crystal	symmetry	case	theory	remark	result
ordered Mg<sub>0.5</sub>Cd<sub>0.25</sub>Zn<sub>0.25</sub>Se<sub>0.75</sub>S<sub>0.25</sub>	Cm, #8	-	r2SCAN	-	reciprocal of the direction-averaged inverse hole effective mass 0.444 m₀; maximum zone-centre vibrational frequency of the computational cell 329.7 cm⁻¹; ΔE<sub>mix</sub> vs. I-42m Mg<sub>2</sub>CdZnSe<sub>4</sub> and I-42m Mg<sub>2</sub>CdZnS<sub>4</sub> 3.475 meV atom⁻¹
ordered Na<sub>0.5</sub>K<sub>0.5</sub>In<sub>0.5</sub>Ga<sub>0.5</sub>F<sub>3</sub>	F-43m, #216	under +4.5% shear between [001] and [110]	HSE06	-	average nearest-neighbor distance ⟨d<sub>NN</sub>⟩ 2.135 Å; shortest center-to-vertex distance in the Ga coordination polyhedron 1.900 Å; maximum distance from Ga to its first-shell neighbors 1.907 Å
AgAlSeTe	I2<sub>1</sub>2<sub>1</sub>2<sub>1</sub>, #24	-	r2SCANh	-	computed direct band gap 2.133 eV
PbZn<sub>3</sub>SSe<sub>3</sub>	Cm, #8	-	PBEsol	-	average electron effective mass 0.26 m₀
Ti-Nb-Co compound Ti<sub>4</sub>NbCo	P4/mmm, #123	under +6.75% shear between [001] and [100]	PBEsol	doubtful: two programs disagree under PBEsol	highest spin moment of any atom 0.306 μB
cubic RbLi₂Sb	No. 225	-	SevenNet-l3i5 (machine-learned potential)	without LO-TO splitting	highest optical phonon frequency at Γ 178 cm⁻¹
ordered CsPbICl<sub>1.5</sub>Br<sub>0.5</sub>	Amm2, #38	under +1.8% shear between [100] and [001]	SG4	without LO-TO splitting	highest optical phonon frequency at Γ 215 cm⁻¹
scandium boride (Sc<sub>3</sub>B<sub>4</sub>)	Immm, #71	-	LDA	-	D(E) averaged from about 0.2 eV below to about 0.2 eV above E<sub>F</sub> 0.564 states/eV per atom
Ir-Cu-Al compound IrCu<sub>4</sub>Al<sub>5</sub>	P4/m, #83	-	WC	-	D(E) averaged from about 0.2 eV below to about 0.2 eV above E<sub>F</sub> 0.244 states/eV per atom
Pb<sub>4</sub>SnS<sub>3</sub>Se<sub>2</sub>	Imm2, #44	under biaxial strain of -3% in the (100) plane	SCAN+rVV10	-	energy relative to the unstrained structure 15.97 meV atom⁻¹; mean biaxial stress (tension positive) -3.301 GPa
YSBr	Pmmn, #59	-	HSE06	-	computed direct band gap 3.857 eV
Pt<sub>3</sub>GeSi<sub>2</sub>	Cm, #8	-	vdW-DF-cx	-	heat of formation -0.33 eV per atom
Sr<sub>2</sub>ScSbO<sub>6</sub>	C2/m, #12	-	evGW0@r2SCAN	-	computed energy band gap 6.62 eV
ordered In<sub>0.75</sub>Al<sub>0.25</sub>Sb<sub>0.25</sub>P<sub>0.25</sub>As<sub>0.5</sub>	Cm, #8	-	HISS	-	atomic volume 27.2 A^3/atom
B<sub>3</sub>P<sub>2</sub>Sb	P3m1, #156	-	PBEsol on HSE06 bands with spin–orbit coupling	-	orientation-averaged electron mobility at 300 K 743.2 cm² V⁻¹ s⁻¹; μ<sub>e</sub> in the basal plane at 300 K 756.5 cm² V⁻¹ s⁻¹; electron mobility along the c axis at 300 K 716.5 cm² V⁻¹ s⁻¹; average electron mobility μ<sub>e</sub> parallel to the strain plane at 300 K 756.5 cm² V⁻¹ s⁻¹; electron mobility μ<sub>⊥</sub> (perpendicular to the strained plane, T = 300 K) 716.5 cm² V⁻¹ s⁻¹; directionally averaged hole mobility at 300 K 1827 cm² V⁻¹ s⁻¹
Pt-Rh compound Pt<sub>3</sub>Rh	Pm-3m, #221	-	LDA	-	computed energy band gap 0.00 eV